Calculated properties

Crystal, Space group, System, Theory, Remark, Result
monoclinic HfO2, P21/c, "Al on Hf's site next to Al on Hf's site, net spin 1 μB at charge -1 and 0 μB at charge -2, in a metastable form at charge -2", DD-r2SCAN, one charge is never the lowest (negative U), E(2−/−) - E_VBM 1.77 eV; E_CBM - E(2−/−) 4.81 eV
2H-AlN, -, "H–Zn complex (H_i–Zn_Al), μ_tot(q = +1) = 1 μB, μ_tot(q = 0) = 0 μB", DD-r2SCAN, -, E(0/+) - E_VBM 0.53 eV; E_CBM - E(0/+) 6.12 eV
In interstitial in a-Ga2O3, -, averaged over the lowest-energy site in each cell, HSE06 on r2SCAN geometries, "not checked against measurements; a learned potential made the glass; charge or spin leaves the guest in some cells; an electronic state is unsure; a charge between them is left out, as it didn't stay on the guest", E(+/3+) - E_VBM 2.96 eV
rutile GeO2, P42/mnm, As on O's site, r2SCAN with HSE06 band edges, the host's gap may be too narrow; this method missed its lab check, E(0/+) - E_VBM 2.60 eV; E_CBM - E(0/+) 1.15 eV
Pb2ZrTiO6, R3m, Ti-site Ir, G₀W₀@r2SCAN + r2SCAN relaxation energies, "spin-orbit coupling matters here, and is left out; less sure for a partly filled d or f shell; the host's gap is unsure; not converged with the cell's size; not checked against measurements", E(−/0) - E_VBM 1.95 eV
C, Fd-3m, "Be on C's site next to O on C's site, in its lowest form at each charge", DD-r2SCAN, -, E(−/0) - E_VBM 2.29 eV; pressure derivative of the (0/-1) level position above the valence-band maximum 9 meV/GPa; pressure derivative of the (0/-1) level depth below the conduction-band minimum -4 meV/GPa
PbZrO3, Pbam, "S on O's site, on the 4f site with 2 Zr neighbours at a mean 2.05 Å", hybrid DFT (HSE06), a charge may not be stable; a lower state may be missing; the host's gap is unsure, E(2−/0) - E_VBM 3.75 eV; E_CBM - E(2−/0) 0.17 eV
Al7BN8, Cm, "B-site Cr, ordered alloy", G₀W₀@r2SCAN + r2SCAN relaxation energies, less sure for a partly filled d or f shell; a charge may not be stable; an unsure finite-size correction; the host's gap may be too narrow; not converged with the cell's size; not checked against measurements, E(2+/3+) - E_VBM 0.24 eV
α-quartz SiO2, P3221, "C on O's site next to a vacancy of O, net spin 1 μB at charge +1 and 2 μB at charge 0", DD-r2SCAN, the spin is unsure, E(0/+) - E_VBM 5.36 eV; E_CBM - E(0/+) 5.22 eV
zinc-blende SiGe, -, "O–vacancy complex (O_i–V_Ge), ordered alloy, total magnetic moment 1 μB for q = -1 and 0 μB for q = -2", hybrid DFT (HSE06), the same atoms are lower as another defect, E(2−/−) - E_VBM 0.82 eV; E_CBM - E(2−/−) 0.27 eV
4H-SiC, P63mc, "Ru on Si's site, on the hexagonal site of Si, net spin 1 μB at charge +1 and 0 μB at charge 0", HISS, this method missed its lab check, E(0/+) - E_VBM 0.89 eV; E_CBM - E(0/+) 2.79 eV
MgZnSe2, P-4m2, "Zn-site Pb, ordered alloy", r2SCAN+rVV10 with HSE06 band edges, "spin-orbit coupling matters here, and is left out; the host's gap may be too narrow", E(+/2+) - E_VBM 0.43 eV; E_CBM - E(+/2+) 2.51 eV; E(0/+) - E_VBM 1.04 eV; E_CBM - E(0/+) 1.91 eV
2H-MoSe2, P63/mmc, Ir on Mo's site, r2SCAN+rVV10 with HSE06 band edges, "spin-orbit coupling matters here, and is left out; less sure for a partly filled d or f shell; a lower state may be missing", E(0/+) - E_VBM 0.63 eV; E_CBM - E(0/+) 0.77 eV; E(−/0) - E_VBM 1.11 eV; E_CBM - E(−/0) 0.28 eV
diamond cubic Si, Fd-3m, "Al on Si's site next to interstitial C, net spin 1 μB at charge 0 and 0 μB at charge -1, in a metastable form at charge 0", HISS, this method missed its lab check, E(−/0) - E_VBM 0.87 eV; E_CBM - E(−/0) 0.55 eV
monoclinic Ga2O3, -, "Fe–C complex (Fe_Ga–C_O), ground-state structure at each charge state q", DFT (r2SCAN), the pair may not be bound; not checked against measurements, E(0/+) - E_VBM 2.08 eV; pressure derivative of the (+1/0) level position above the valence-band maximum 13 meV/GPa; pressure derivative of the (+1/0) level depth below the conduction-band minimum 32 meV/GPa
wurtzite GaN, -, "P–Be complex (P_N–Be_Ga), ground-state structure at each charge state q", hybrid DFT (HSE06), not checked against measurements, E(0/+) - E_VBM 0.82 eV; pressure derivative of the (+1/0) level position above the valence-band maximum -7 meV/GPa; pressure derivative of the (+1/0) level depth below the conduction-band minimum 45 meV/GPa
wurtzite BeO, -, Be-site Ir, G₀W₀@r2SCAN + r2SCAN relaxation energies, "spin-orbit coupling matters here, and is left out; less sure for a partly filled d or f shell; an unsure finite-size correction; the host's gap may be too narrow; not converged with the cell's size; not checked against measurements", E(2+/3+) - E_VBM 1.56 eV; E(3−/2−) - E_VBM 8.34 eV; E(5−/3−) - E_VBM 9.62 eV
tetragonal rutile SnO2, -, "Sn-site vanadium, μ_tot(q = +2) = 1 μB, μ_tot(q = +1) = 0 μB", hybrid DFT (HSE06), -, E(+/2+) - E_VBM 0.17 eV; E_CBM - E(+/2+) 2.69 eV
c-BAs, -, B-site Bi, hybrid DFT (HSE06), "spin-orbit coupling matters here, and is left out", E(+/2+) - E_VBM 0.68 eV; E_CBM - E(+/2+) 1.15 eV; E(0/+) - E_VBM 1.13 eV; E_CBM - E(0/+) 0.69 eV
"interstitial Ni atom in amorphous hydrogenated silicon carbonitride, a-SiCN:H, containing 39 at.% H", -, averaged over the lowest-energy site in each cell, PBEsol on r2SCAN geometries, not checked against measurements; the glass is a bond-switching model, E(0/+) - E_VBM 0.69 eV
interstitial oxygen in amorphous In2O3, -, "where at net charge 0 the defect is a peroxide dumbbell, its two O ends bound to In at 2.17/2.46/2.46 Å and 2.12/2.22 Å respectively", DFT (r2SCAN), "a learned potential made the glass; not checked against measurements, and a related check on crystals missed; one site in one model; may include the glass's own relaxation; includes a lasting rearrangement of the glass", E(2−/0) - E_VBM 0.45 eV
"interstitial Y atom in amorphous hydrogenated silicon carbonitride, a-SiCN:H, containing 21 at.% H", -, averaged over the lowest-energy site in each cell, PBEsol on r2SCAN geometries, not checked against measurements; the glass is a bond-switching model; the guest binds to a flaw of the glass in some cells, E(+/3+) - E_VBM 0.49 eV; E(0/+) - E_VBM 2.01 eV
w-InN, -, In-site Pd, r2SCAN with HSE06 band edges, an unsure finite-size correction; less sure for a partly filled d or f shell; this method missed its lab check, E(0/+) - E_VBM 0.66 eV; E_CBM - E(0/+) 0.02 eV
a vacancy of S in free-standing monolayer 2H-MoS2, -, -, dielectric-dependent range-separated hybrid r2SCAN, a charge is only barely stable; such values missed their lab check, E(0/+) - E_VBM 0.13 eV; E_CBM - E(0/+) 2.62 eV; CTL (+1/0) w.r.t. vacuum -6.52 eV
rock-salt PbSe, Fm-3m, interstitial Ta, DD-RSH-CAM, "a lower state may be missing; spin-orbit coupling matters here, and is left out; a less sure level; may be too deep; less sure for a partly filled d or f shell; an unsure finite-size correction; this method missed its lab check", E(4+/5+) - E_VBM 0.50 eV; E_CBM - E(4+/5+) 0.03 eV
an adatom of Pt on free-standing monolayer 1T-SnSe2, -, -, dielectric-dependent range-separated hybrid r2SCAN, "the adatom has sunk in, nearly as a split interstitial; such values missed their lab check", E(+/2+) - E_VBM 0.56 eV; E_CBM - E(+/2+) 1.80 eV; CTL (+2/+1) w.r.t. vacuum -6.48 eV; E(0/+) - E_VBM 1.02 eV; E_CBM - E(0/+) 1.34 eV; CTL (+1/0) w.r.t. vacuum -6.03 eV
rutile TiO2, P42/mnm, "Ti-site Tc, μ_tot(q = 0) = 3 μB, μ_tot(q = -1) = 2 μB", DFT (r2SCAN), one charge would lose its carrier to a band; depends on the cell's size; this method missed its lab check, E(−/0) - E_VBM 2.22 eV; E_CBM - E(−/0) 0.00 eV
LiNbO3-type LiTaO3, -, Pt interstitial defect, r2SCAN with HSE06 band edges, "a lower state may be missing; spin-orbit coupling matters here, and is left out; less sure for a partly filled d or f shell; an unsure finite-size correction; the carriers may be the host's own; a charge may not be stable; the host's gap is unsure; the guest may have taken a host atom's site", E(5+/6+) - E_VBM 0.56 eV; E_CBM - E(5+/6+) 4.88 eV; E(4+/5+) - E_VBM 0.74 eV; E_CBM - E(4+/5+) 4.70 eV
beta-Si3N4, -, "Si–Mg complex (Si_N–Mg_Si), N site type: 3 × Si at mean 1.74 Å, spin polarization 1 μB at q = -2 and 0 μB at q = -3", HISS, the pair isn't bound at some charges; this method missed its lab check, E(3−/2−) - E_VBM 4.91 eV; E_CBM - E(3−/2−) 1.71 eV
an extra Ir atom in amorphous Zr2Al2O7, -, mean over cells' lowest sites, HSE06 on r2SCAN geometries, not checked against measurements; a learned potential made the glass, E(+/3+) - E_VBM 2.27 eV; E(−/+) - E_VBM 3.75 eV
C-type Sc2O3, -, W interstitial defect, G₀W₀@r2SCAN + r2SCAN relaxation energies, "a lower state may be missing; spin-orbit coupling matters here, and is left out; less sure for a partly filled d or f shell; an unsure finite-size correction; the host's gap may be too narrow; not converged with the cell's size; not checked against measurements", E(5+/6+) - E_VBM 1.63 eV
ζ-Nb2O5, -, Cr interstitial defect, G₀W₀@r2SCAN + r2SCAN relaxation energies, a lower state may be missing; less sure for a partly filled d or f shell; an unsure finite-size correction; the host's gap is unsure; not converged with the cell's size; not checked against measurements, E(5+/6+) - E_VBM 0.67 eV